Calculated properties

tetragonal Sb2H8IBr [P4mm, #99] was studied in rev-vdW-DF2, where its formation enthalpy equals 0.11 eV per atom.